DFT results

Calculations on GaN(0001) with 7.6 × 10¹⁴ HCl/cm² adsorbed on an initial termination of 75% Ga–NH2 and 25% Ga–NH3 (1.05 nm^2 surface supercell) with r2SCAN+rVV10 (remark: a rebuilt layer, which a real surface needn't reach; the polar slab has an unscreened field) yield a mean Bader charge before the modification (lifted surface N bonded to 2 H of the added atoms) of -1.31 e and a mean Bader charge after the modification (lifted surface N bonded to 2 H of the added atoms) of -1.11 e.

With HSE06 (relaxed in HSE06) + transition-state theory with r2SCAN prefactors, we obtain for H interstitial in amorphous In-W-O (In:W = 5:1) (165-atom supercell, sample 1) (remark: a learned potential made the glass; the activation energy is too high, to judge by measurements on In-Ga-Zn oxides) a log10 of the defect's diffusivity in cm²/s (at 100 °C, Fermi level at the conduction band minimum, with trapping at charge -1) of -19.0, a log10 of the defect's diffusivity in cm²/s (at 200 °C, Fermi level at the conduction band minimum, with trapping at charge -1) of -15.3, a log10 of the defect's diffusivity in cm²/s (at 300 °C, Fermi level at the conduction band minimum, with trapping at charge -1) of -12.8 and a log10 of the defect's diffusivity in cm²/s (at 400 °C, Fermi level at the conduction band minimum, with trapping at charge -1) of -11.1.

With hybrid DFT (HSE06), we obtain for the cross-layer V_S–Te_S complex in freestanding single-layer 2H-MoS2 (remark: such sites, shapes and spins missed their lab check) a distance from the Te atom to its nearest neighbour, Mo (charge -1) of 2.67 Å and a Bader charge of the Te atom (charge -1) of -0.21 e.

Calculations on Co on the Al site in 2H-AlN (charge 0, spin 2, about Cs symmetry, nucleus: N with 3 Al at 1.88 to 1.91 Å and 1 Co at 1.93 Å, 1.93 Å from the atom with the most spin, mean of 3 alike) with hybrid DFT (HSE06) yield a principal ¹⁴N hyperfine value (smallest in size) of 3.58 MHz, a principal ¹⁴N hyperfine value (middle in size) of 4.50 MHz, a principal ¹⁴N hyperfine value (largest in size) of 8.41 MHz and a core-polarization part of the isotropic ¹⁴N hyperfine coupling of -2.39 MHz.

Calculations on the reaction AlCl3(g) → AlCl2* + Cl* (dissociative adsorption) at two bonded surface atoms (bare Si and bare Si) on Si(110) with H termination away from the reaction site (periodic surface cell, 1.25 nm²) with RPBE//r2SCAN+rVV10 (remark: r2SCAN+rVV10 missed its lab check on barriers; a higher saddle may lie on the way; the saddle covers only a later part of the step; the saddle covers only part of the step) yield a reverse barrier of -0.01 eV.

Calculations on an O atom (bonded to 3 In and 1 Zn at 2.09 to 2.48 Å) in amorphous In-Ga-Zn oxide (In:Ga:Zn = 4:1:1) (defect-free, quenched sample 5) with DFT (r2SCAN) (remark: such values missed their lab check; a learned potential made the glass) yield a quadrupole coupling C_Q of ¹⁷O of -3.13 MHz and a field-gradient asymmetry η of 0.51.

Calculations on the NH3-assisted aqueous-phase reaction GeH2(OH)-GeH3 + H2O (Ge–Ge cleavage, Ge cluster model) (extra explicit waters: 3, etchant: 1 M, mechanism: associative) with ωB97M-V/C-PCM//B3LYP-D4 (remark: this method missed its lab check; the change with temperature is unreliable; ωB97M-V's barriers for Ge and SiGe are far above those from measured etch rates) yield a log10 of the Eyring rate per bond in s⁻¹ (80 °C, 1 mol/L of etchant) of -5.7.

Calculations on an O vacancy near the interface of amorphous Al2O3 on β-Ga2O3(-201) (3.7 Å into the amorphous Al2O3 from interface 1, at a site bonded to 3 Al) with TASK (remark: one site in one model; shallow levels aren't counted; a lower structure may be missing) yield a stable charge with the Fermi level at the VBM of β-Ga2O3 of 2 e and a stable charge with the Fermi level at the CBM of β-Ga2O3 of 0.00 e.

With r2SCAN+rVV10, we obtain for a free-standing (0001) film of 4 cation layers cut from hexagonal (P-3m1) La2O3 (indexed on a 3.9 × 3.9 × 6.1 Å cell, 2×2 cell, with 1 × (O replaced by 2 F) on each face per 53 Å² cell) (remark: not checked against measurements; it may have no barrier to the lower form; only metastable) an effective coordination number in cation layer 1 (counted from the face with the higher vacuum level) of 5.4, an effective coordination number in cation layer 2 (counted from the face with the higher vacuum level) of 5.8, an effective coordination number in cation layer 3 (counted from the face with the higher vacuum level) of 5.8 and an effective coordination number in cation layer 4 (counted from the face with the higher vacuum level) of 5.2.

Calculations on a Cl atom (in ClSn; bonded to Sn, and to Ta of the surface) of reacted SnCl4 (split into Cl2Sn (on Ta) and 2 × Cl (on Ta)) on structurally distorted (100)-oriented cubic TaN with a bare surface (coverage 0.65 × 10¹⁴ cm⁻²) with r2SCAN ΔSCF on r2SCAN+rVV10 geometries (remark: its lab check passed, but had no case like this; the thin slab distorts; the surface is metastable, as it has a lower form; the slab is probably too thin, so it may be 0.4 eV off; other products may be lower) yield a core-level Cl 2p3/2 binding energy (from the Fermi level, calibrated to one measured line) of 198.84 eV.

With PBEsol (partly with r2SCAN force constants) + T-matrix, we obtain for Si on Ga's site in zinc-blende GaAs in F-43m (charge +1) (remark: not checked against measurements; the defect's scattering is probably a little low; a charged defect's resonance can depend on the cell's size) a lowest resonant phonon-scattering frequency (sharp or broad, from the scattering phase shifts) of 3.2 THz.

With DFT (r2SCAN), we obtain for an O atom (bonded to 2 Ga and 1 Zn; 3.08 Å from the defect) at an O vacancy (charge +2; the missing O was bonded to 3 Ga and 1 Zn; nearest metals Ga at 1.9 Å, Ga at 2.3 Å, Zn at 2.5 Å, Ga at 2.8 Å and Ga at 3.0 Å) in amorphous Ga-Zn mixed oxide with a molar Ga-to-Zn ratio of 5:1 (remark: not checked against measurements; a learned potential made the glass; includes a lasting rearrangement of the glass; without the cell's charged background, about 0.2 eV higher per unit of positive charge; with the core hole its sign may differ) an initial-state O 1s binding-energy shift (relative to its element's mean in the defect-free film) of -0.56 eV and an initial-state O 1s binding-energy shift (relative to the same atom without the defect) of -0.37 eV.

With PBE0-D3(BJ) on r2SCAN+rVV10 geometries, we obtain for the reaction Ge-S + H2S → Ge-SH + H-S of one molecule with one Ge-S bond in a-GeS2 (lowest among the bonds of this kind examined) (remark: the same calculation in r2SCAN+rVV10 missed its lab check on reaction energies; a learned potential made the glass; the attacked bond doesn't fully break) a reaction energy (from the free gas and the empty glass, negative if favourable) of -1.04 eV.

Calculations on Tc on the Ge site in rutile GeO2 in P42/mnm (charge -1, spin 1, about D2h symmetry, nucleus: O with 2 Ge at 1.84 Å and 1 Tc at 2.00 Å, 2.0 Å from the atom with the most spin, mean of 2 alike) with hybrid DFT (HSE06) yield an isotropic ¹⁷O hyperfine coupling a of 4.29 MHz, an axial ¹⁷O hyperfine coupling b (A∥ = a + 2b) of -2.78 MHz, a quadrupole coupling eQVzz/h of ¹⁷O of 7.16 MHz, a field-gradient asymmetry η of 0.38, a net spin on the atom (in its Voronoi cell) of 0.068 electrons and a net s spin on the atom (in its PAW sphere) of -0.001 electrons.

Calculations on an O atom (bonded to 4 Zn; 2.99 Å from the defect) at an O vacancy holding two H (charge 0; as two H on metals; the missing O was bonded to 1 Ga and 3 Zn; nearest metals Ga at 1.8 Å, Zn at 2.1 Å, Zn at 2.2 Å, Zn at 3.1 Å and Zn at 3.2 Å) in amorphous Ga-Zn mixed oxide with a molar Ga-to-Zn ratio of 1:2 with LAK on r2SCAN geometries (remark: such values missed their lab check; a learned potential made the glass; includes a lasting rearrangement of the glass) yield a quadrupole coupling C_Q of ¹⁷O of 1.18 MHz.

With PBE0-D3(BJ)//ωB97X-D3(BJ), we obtain for the reactant complex of the gas-phase abstraction Sb(N(CH3)2)3 + H → Sb(CH3NCH2)(N(CH3)2)2 + H2 (doublet) (remark: not checked against measurements) an enthalpy at 298 K relative to the separated reactants of -45.7 kJ/mol.